Zn on Sn's site in rutile SnO2 in P42/mnm (charge -2) was studied in r2SCAN, where its Zn–O distance to the 2 nearest O neighbors equals 2.09 Å, its Zn–O bond-stretching force constant (2 nearest O neighbours) equals 2.2 eV/Å², its 3rd to 6th shortest Zn–O interatomic distance equals 2.11 Å and its Zn–O stretching force constant for the 3rd to 6th nearest O atoms equals 1.7 eV/Å². Within r2SCAN, Zn on the Al site in α-alumina in R-3c, no. 167 (in the q = -1 charge state) is found to have a Zn–O distance to the 3 nearest O neighbors of 1.94 Å, a Zn–O bond-stretching force constant (3 nearest O neighbours) of 8.1 eV/Å², a d(Zn–O) for the 4th–6th nearest O atoms of 2.19 Å and a Zn–O stretching force constant for the 4th to 6th nearest O atoms of 1.1 eV/Å². wurtzite ZnO in P63mc was studied in PBEsol, where its Zn–O distance to the 4 nearest O neighbors equals 1.97 Å and its Zn–O bond-stretching force constant (4 nearest O neighbours) equals 5.6 eV/Å².